First-principles data

With DFT-PBEsol, we obtain for UNi2In (Fm-3m) (+3.6% biaxial strain in the (001) plane, other dimensions held) a lowest zone-centre optic mode frequency (negative when imaginary) of -69.13 1/cm. Calculations on tetragonal Mg$_{2}$GeO$_{4}$ (I-42d) with DFT-PBEsol yield a lowest zone-centre optic mode frequency (negative when imaginary) of 98.07 1/cm. Calculations on cubic Cs$_{3}$RbCl$_{4}$ (Im-3m) with PET-MAD-S 1.6 (machine-learned potential) yield a lowest zone-centre optic mode frequency (negative when imaginary) of -27.52 1/cm. With MACE-MPA-0 (machine-learned potential), we obtain for rhombohedral CdGa$_{4}$Sb$_{4}$S (R3m) a lowest zone-centre optic mode frequency (negative when imaginary) of 30.06 1/cm. With MACE-MPA-0 (machine-learned potential), we obtain for monoclinic Zr$_{2}$Pt$_{7}$ (C2/m) a lowest zone-centre optic mode frequency (negative when imaginary) of -70.97 1/cm. Calculations on cubic LaN$_{2}$ (Fm-3m) with PET-OMat-S (machine-learned potential) yield a lowest zone-centre optic mode frequency (negative when imaginary) of 268.9 1/cm. With PET-OMat-S (machine-learned potential), we obtain for CoRh3Bi4S4 (R3) a lowest zone-centre optic mode frequency (negative when imaginary) of 74.38 1/cm. With PET-MAD-S 1.6 (machine-learned potential), we obtain for CdTiSeO6 (P-31c) a lowest zone-centre optic mode frequency (negative when imaginary) of 76.82 1/cm. Calculations on rhombohedral Ga$_{2}$Al$_{5}$As$_{4}$Bi$_{3}$ (R3m) with PET-OMAD-S (machine-learned potential) yield a lowest zone-centre optic mode frequency (negative when imaginary) of 22.96 1/cm. Calculations on orthorhombic La$_{3}$CP (Cmcm) with PET-OMAD-S (machine-learned potential) yield a lowest zone-centre optic mode frequency (negative when imaginary) of 54.36 1/cm. Calculations on trigonal Hf$_{4}$Sb$_{2}$AsP (P-3m1) with SevenNet-0 (machine-learned potential) yield a lowest zone-centre optic mode frequency (negative when imaginary) of 44.55 1/cm. Calculations on Sn5Si3 (P-4m2) with WC yield a lowest zone-centre optic mode frequency (negative when imaginary) of 29.09 1/cm.